Computed values

crystal, symmetry, system, theory, remark, result
BaScO6I, P312, -, r2SCAN, doubtful, directional harmonic mean hole mass ⟨1/m_h*⟩⁻¹ 1.669 m_0
SiGeS4, I-4, -2% biaxial strain in the (100) plane, MS1, -, directional harmonic mean hole mass ⟨1/m_h*⟩⁻¹ 1.216 m_0
SnGe₂O₄, "Pmc2₁, orthorhombic", -, r2SCAN, -, directional harmonic mean hole mass ⟨1/m_h*⟩⁻¹ 0.888 m_0
Al₂SeS, "Cm, monoclinic", -, TASK, -, directional harmonic mean hole mass ⟨1/m_h*⟩⁻¹ 0.558 m_0
Ca₄Zr₃O₁₀, "I4/mmm, tetragonal", -, r2SCAN, -, directional harmonic mean hole mass ⟨1/m_h*⟩⁻¹ 1.424 m_0; optical transition energy (median) 8.250 eV
ZnSnAsP, "I2₁2₁2₁, orthorhombic", -, OFR2, -, directional harmonic mean hole mass ⟨1/m_h*⟩⁻¹ 0.100 m_0
Hf₂MoWO₁₀, "Pm, monoclinic", biaxially strained by +1% in the (001) plane, PBEsol, doubtful, directional harmonic mean hole mass ⟨1/m_h*⟩⁻¹ 2.568 m_0
Rb₂SCl₄, "I4/mmm, tetragonal", -, r2SCAN, doubtful: two programs disagree under PBEsol, directional harmonic mean hole mass ⟨1/m_h*⟩⁻¹ 8.337 m_0
MgLi₄P₂, "P4₂/mnm, tetragonal", -, PBEsol, -, directional harmonic mean hole mass ⟨1/m_h*⟩⁻¹ 0.416 m_0
C₆H₂B₂Cl₂O₄, "P1̄, triclinic", -, TASK, doubtful, directional harmonic mean hole mass ⟨1/m_h*⟩⁻¹ 2.304 m_0
NaSrHgBi, F-43m, -3% biaxial strain in the (001) plane, mTASK, -, directional harmonic mean hole mass ⟨1/m_h*⟩⁻¹ 0.235 m_0
MgHgGe2P4, I-4, +2.4% uniaxial strain along [001], PBEsol+D3, -, directional harmonic mean hole mass ⟨1/m_h*⟩⁻¹ 0.206 m_0; strain-induced change in total energy 2.063 meV per atom; uniaxial normal stress (compression negative) 1.339 GPa
BiNbO4, I41/a, -, SCAN, -, directional harmonic mean hole mass ⟨1/m_h*⟩⁻¹ 1.262 m_0
NaSnAs, P63mc, -, r2SCAN, -, directional harmonic mean hole mass ⟨1/m_h*⟩⁻¹ 0.349 m_0
aluminum monotelluride (AlTe), "C2/m, monoclinic", -, PBEsol+D3(BJ), -, directional harmonic mean hole mass ⟨1/m_h*⟩⁻¹ 0.585 m_0
YLuTa₂N₄O₂, "Fmm2, orthorhombic", -, mBEEF, -, directional harmonic mean hole mass ⟨1/m_h*⟩⁻¹ 0.348 m_0; optical transition energy (median) 4.908 eV
In₄GaB₂P₇, "Imm2, orthorhombic", keeping the In₄GaB₂As₇ lattice, PBEsol, doubtful: the gap is so narrow that the bands may be inverted, directional harmonic mean hole mass ⟨1/m_h*⟩⁻¹ 0.081 m_0
PbBi₂S₄, "R3̄m, rhombohedral", -, r2SCAN, -, directional harmonic mean hole mass ⟨1/m_h*⟩⁻¹ 0.665 m_0
Cs₃SO₄H, "P4̄3m, cubic", "uniaxial ε_[111] = +2%, ε_⊥ = 0", PBEsol, -, directional harmonic mean hole mass ⟨1/m_h*⟩⁻¹ 0.517 m_0; strain-induced change in total energy 0.645 meV per atom; uniaxial normal stress (compression negative) 0.674 GPa
naphthalene (C₁₀H₈), -, -, HSE06+D3, doubtful, directional harmonic mean hole mass ⟨1/m_h*⟩⁻¹ 2.742 m_0
Pb₂GeI₆, "R3̄m, rhombohedral", -, r²SCAN+rVV10, -, directional harmonic mean hole mass ⟨1/m_h*⟩⁻¹ 1.312 m_0; Hill-averaged shear modulus G_H 8.01 GPa; Hill Young's modulus E_H 20.46 GPa; VRH Poisson's ratio 0.278
r-BN, R3m, +1.5% shear strain between [1-100] and [11-20], rVV10, doubtful, directional harmonic mean hole mass ⟨1/m_h*⟩⁻¹ 0.941 m_0
cubic lanthanum gallate, -, -, WC, doubtful, directional harmonic mean hole mass ⟨1/m_h*⟩⁻¹ 0.920 m_0
GeFBr, "C2/m, monoclinic", -, LDA, -, directional harmonic mean hole mass ⟨1/m_h*⟩⁻¹ 0.762 m_0